[DFT-r2SCAN] Ti2AlN [R3m]: resistivity ρ_a at T = 300 K = 15 μΩ cm, resistivity ρ_c at T = 300 K = 34 μΩ cm [expt.: Ti2AlN (211 MAX phase, P63/mmc): resistivity = 34.3 μΩ cm (300 K, sample b, residual resistivity ratio 2.8); Ti2AlN (P63/mmc): resistivity = 25 μΩ cm (300 K, residual resistivity ratio 8.6)]
[DFT-r2SCAN] AgMg2Sc2 [I4/mmm]: resistivity ρ_a at T = 300 K = 27 μΩ cm, resistivity ρ_c at T = 300 K = 44 μΩ cm
[DFT-r2SCAN] Hf3Si2 [P4/mbm]: resistivity ρ_a at T = 300 K = 39 μΩ cm, resistivity ρ_c at T = 300 K = 30 μΩ cm
[DFT-r2SCAN] AlRh4Si3 [R3]: resistivity ρ_a at T = 300 K = 95 μΩ cm, resistivity ρ_c at T = 300 K = 87 μΩ cm
[DFT-r2SCAN] MgCuAl2 [Cmcm]: resistivity ρ_a at T = 300 K = 5.7 μΩ cm, electrical resistivity along the b axis at 300 K = 8.9 μΩ cm, resistivity ρ_c at T = 300 K = 5.3 μΩ cm
[DFT-r2SCAN] Zn4ZrSc5 [P4/mmm]: resistivity ρ_a at T = 300 K = 44 μΩ cm, resistivity ρ_c at T = 300 K = 150 μΩ cm
[PBEsol with spin–orbit coupling] AgPt5Si [P4/mmm]: resistivity ρ_a at T = 300 K = 14 μΩ cm, resistivity ρ_c at T = 300 K = 24 μΩ cm
[DFT-r2SCAN] In5Y3 [Cmcm]: resistivity ρ_a at T = 300 K = 39 μΩ cm, electrical resistivity along the b axis at 300 K = 60 μΩ cm, resistivity ρ_c at T = 300 K = 40 μΩ cm
[PBEsol with spin–orbit coupling] Ir2RhSc4 [R-3m]: resistivity ρ_a at T = 300 K = 26 μΩ cm, resistivity ρ_c at T = 300 K = 20 μΩ cm
[DFT-PBEsol] α-BiMn: resistivity ρ_a at T = 300 K = 16 μΩ cm, resistivity ρ_c at T = 300 K = 13 μΩ cm [expt.: resistivity = 55 μΩ cm (low-temperature phase, NiAs type, single crystal, 298 K)]
[DFT-r2SCAN] InPdCa [Pnma]: resistivity ρ_a at T = 300 K = 22 μΩ cm, electrical resistivity along the b axis at 300 K = 13 μΩ cm, resistivity ρ_c at T = 300 K = 24 μΩ cm
[DFT-r2SCAN] CuRu4Nb3 [I4/mmm]: resistivity ρ_a at T = 300 K = 31 μΩ cm, resistivity ρ_c at T = 300 K = 30 μΩ cm
[DFT-r2SCAN] LaGe5 [Immm]: resistivity ρ_a at T = 300 K = 32 μΩ cm, electrical resistivity along the b axis at 300 K = 59 μΩ cm, resistivity ρ_c at T = 300 K = 30 μΩ cm
[DFT-r2SCAN] ordered W0.75Mo0.25 [I4/mmm]: resistivity ρ_a at T = 300 K = 5.5 μΩ cm, resistivity ρ_c at T = 300 K = 5.5 μΩ cm
[DFT-r2SCAN] NiCuSb2 [P-3m1]: resistivity ρ_a at T = 300 K = 7.9 μΩ cm, resistivity ρ_c at T = 300 K = 14 μΩ cm
[DFT-r2SCAN] Ag3Sc [Pmmn]: resistivity ρ_a at T = 300 K = 12 μΩ cm, electrical resistivity along the b axis at 300 K = 9.8 μΩ cm, resistivity ρ_c at T = 300 K = 18 μΩ cm